Ti3Te2 in I4/mmm, in the Hf3Te2 lattice by rVV10 => electronic DOS in a window of about ±0.2 eV centered on the Fermi energy 1.118 states/eV per atom
Cr2Co in Fd-3m, biaxially strained by -0.5% in the (111) plane by r²SCAN (remark: doubtful: the average over energy may be far from the value at the Fermi level itself, and can even change the other way) => electronic DOS in a window of about ±0.2 eV centered on the Fermi energy 0.925 states/eV per atom
SrAu2CuSn in I-4m2 by HSE => electronic DOS in a window of about ±0.2 eV centered on the Fermi energy 0.329 states/eV per atom
ordered Si0.5Ge0.125Sn0.375 in P2, +2.4% strain along the [001] axis, no transverse cell relaxation by SOGGA => electronic DOS in a window of about ±0.2 eV centered on the Fermi energy 0.049 states/eV per atom, E_strained − E_unstrained 4.408 meV/atom, uniaxial stress (tension positive) 2.432 GPa
TaPd in P4/nmm, +3% biaxial strain in the (001) plane, other dimensions held by PBEsol+SOC => electronic DOS in a window of about ±0.2 eV centered on the Fermi energy 0.625 states/eV per atom, average Fermi velocity 4.021 10⁵ m/s
TiRu3 in P63/mmc by LDA => electronic DOS in a window of about ±0.2 eV centered on the Fermi energy 1.161 states/eV per atom
Zr2PtAl3 in P3m1, in the Ti2PtAl3 lattice by vdW-DF-cx => electronic DOS in a window of about ±0.2 eV centered on the Fermi energy 0.763 states/eV per atom
La2ScAg3 in P4/mmm by HSEsol => electronic DOS in a window of about ±0.2 eV centered on the Fermi energy 0.701 states/eV per atom, modulus of rigidity (Hill average) 21.94 GPa, VRH-averaged elastic modulus E 58.93 GPa, stiffness matrix element C11 72.74 GPa, stiffness matrix element C12 49.07 GPa, stiffness matrix element C13 59.07 GPa
LiRh2Sn in Fm-3m by PBEsol+SOC => electronic DOS in a window of about ±0.2 eV centered on the Fermi energy 0.311 states/eV per atom, average Fermi velocity 7.178 10⁵ m/s
LuO3 in Cmcm by GGA-PBEsol => electronic DOS in a window of about ±0.2 eV centered on the Fermi energy 1.105 states/eV per atom
CsKGa2Pb2 in P4mm by r²SCAN (remark: doubtful) => electronic DOS in a window of about ±0.2 eV centered on the Fermi energy 0.248 states/eV per atom
InBiS2 in P2/c by HSE => electronic DOS in a window of about ±0.2 eV centered on the Fermi energy 0.102 states/eV per atom